DFT results

Calculations on GaSb:Zn ([Zn] = 10^18.1 cm⁻³, growth temperature 675 °C, anion share 0.5) with VASP (PBEsol) yield a decimal logarithm of the hole number density per cubic centimetre of 19.52, an acceptor level E_A of 0.0105 eV and a μ − μ_sat of -0.907 eV.

With r2SCAN, we obtain for Ge1 Hf1 O6 Sr2 (I4/m, No. 87) a net spin moment of 0.00 Bohr magnetons per atom.

With r2SCAN, we obtain for Fe1 H6 K1 Na3 (R-3m, No. 166) a D_calc of 1.81 g/cm³, a ΔE vs. competing phases of 38 meV/atom and an energy of cohesion of 2.27 eV atom⁻¹.

Calculations on B2 Ba1 Rh2 (I4/mmm, No. 139) with PBEsol yield a D_calc of 7.14 g/cm³ and a DOS(E_F) of 0.24 per eV per atom.

Calculations on the (100) surface of HfOs (Pm-3m) with r2SCAN yield a γ_surf of 3.02 J/m².

Calculations on the (10-14) surface of LaZrN2 (R-3m) with PET-MAD yield a transition-state energy for CH4 dissociation (MLIP energies and geometries) of 0.58 eV, a machine learning force field (MLFF) energy of nondissociative CH4 adsorption at MLFF-relaxed geometries of -0.23 eV and an E_ads(dissociated CH4, adjacent fragments, MLIP//MLIP) of -0.08 eV.

Calculations on Be2 Cu1 F1 O2 (Cmc2_1, No. 36) with r2SCAN yield an optical dielectric constant calculated with r2SCAN of 3.66.

Calculations on Cu2 Lu1 (I4/mmm, No. 139) with r2SCAN yield an average volume per atom of 16.3 Å^3/atom.

Calculations on Ni1 Th1 (Pnma, No. 62) with r2SCAN yield a net spin moment of 0.06 Bohr magnetons per atom.

With r2SCAN, we obtain for Be1 Cu1 Se2 Tl1 (Cmme, No. 67) a formation energy per atom of -0.53 eV atom⁻¹.

With r2SCAN, we obtain for Cu2 In1 Sc2 (P4/mbm, No. 127) a net spin moment of 0.00 Bohr magnetons per atom.

With r2SCAN, we obtain for B2 Br1 Co2 Pr2 (I4/mmm, No. 139) a surface area fraction of the dominant form on the equilibrium crystal shape of 84 % and a degree of elongation of the equilibrium particle shape of 1.